First-principles data

| Crystal | Symmetry | Method | Result |
|---|---|---|---|
| K3Sr2TcO6 | C2/m | r2SCAN | dNN(Tc–O) 1.98 Å; dNN(Sr–O) 2.46 Å; dNN(K–O) 2.62 Å |
| CsRbAg2HfSe4 | P2 | r2SCAN+rVV10 | dNN(Hf–Se) 2.53 Å; dNN(Ag–Se) 2.67 Å; dNN(Rb–Se) 3.55 Å; dNN(Cs–Se) 3.68 Å |
| PbAlO5As | C2/c | r2SCAN | dNN(As–O) 1.68 Å; dNN(Al–O) 1.81 Å; dNN(Pb–O) 2.30 Å |
| Ti2VZnC | P4/mmm | r2SCAN | dNN(V–C) 1.99 Å; dNN(Ti–C) 2.08 Å; dNN(Ti–Zn) 2.88 Å |
| RuMo3Nb4 | Pmmm | r2SCAN | dNN(Nb–Mo) 2.75 Å; dNN(Nb–Ru) 2.77 Å |
| RhNiAc2O6 | P21/c | r2SCAN+U | dNN(Rh–O) 1.98 Å; dNN(Ni–O) 2.03 Å; dNN(Ac–O) 2.54 Å |
| SrRb3Cs3I8 | R-3m | r2SCAN+rVV10 | dNN(Sr–I) 3.30 Å; dNN(Rb–I) 3.64 Å; dNN(Cs–I) 3.80 Å |
| ZnAu6Ag3 | P21/m | r2SCAN | dNN(Au–Zn) 2.73 Å; smallest gold–gold separation d_min 2.83 Å; dNN(Ag–Au) 2.86 Å |
| PaO2Cl | Cmcm | r2SCAN+rVV10 | dNN(Pa–O) 2.08 Å; dNN(Pa–Cl) 2.83 Å |
| (NO2)ClO4 | C2/c | r2SCAN+rVV10 | dNN(N–O) 1.12 Å; dNN(Cl–O) 1.44 Å |
| Cu9YSi2 | I41/amd | r2SCAN | dNN(Cu–Si) 2.39 Å; dNN(Y–Cu) 3.09 Å |
| Pd6Sr2P3 | P-62m | r2SCAN | dNN(Pd–P) 2.40 Å; dNN(Sr–Pd) 2.99 Å |
| Al4Zn5 | I4/mmm | r2SCAN | smallest zinc–zinc separation d_min 2.76 Å; smallest aluminum–aluminum separation d_min 2.78 Å; dNN(Zn–Al) 2.78 Å |
| HgBiKBr6 | P312 | r2SCAN+rVV10 | dNN(Hg–Br) 2.82 Å; dNN(Bi–Br) 2.87 Å; dNN(K–Br) 3.23 Å |
| GaPd2SrAs | P4/nmm | r2SCAN | dNN(Pd–As) 2.53 Å; dNN(Pd–Ga) 2.55 Å; dNN(Sr–As) 3.27 Å |
| InNi2Ho2 | P4/mbm | r2SCAN | smallest nickel–nickel separation d_min 2.46 Å; dNN(Ho–Ni) 2.79 Å; dNN(Ni–In) 2.92 Å |
| SrIn3 | P63/mmc | r2SCAN | smallest indium–indium separation d_min 3.15 Å; dNN(Sr–In) 3.44 Å |
| FeCa2O3Br | P4/nmm | r2SCAN+U+rVV10 | dNN(Fe–O) 1.89 Å; dNN(Ca–O) 2.21 Å; dNN(Ca–Br) 3.04 Å |
| In2BiLaSe4 | P2/m | r2SCAN+rVV10 | dNN(Bi–Se) 2.98 Å; dNN(La–Se) 2.99 Å; dNN(In–Se) 3.22 Å |
| GaPt4La | Cmmm | r2SCAN | dNN(Pt–Ga) 2.63 Å; dNN(La–Pt) 3.01 Å |
| AuRb3F8 | P63mc | r2SCAN | dNN(Au–F) 1.92 Å; dNN(Rb–F) 2.56 Å |
| Cu3Pd2La | P6/mmm | r2SCAN | smallest copper–copper separation d_min 2.59 Å; dNN(Pd–Cu) 2.61 Å; dNN(La–Pd) 2.99 Å |
| LaTlSe2 | P63/mmc | r2SCAN+rVV10 | dNN(La–Se) 3.01 Å; dNN(Tl–Se) 3.34 Å |
| MgTa4Se8 | C2/m | r2SCAN | dNN(Ta–Se) 2.53 Å; dNN(Mg–Se) 2.66 Å |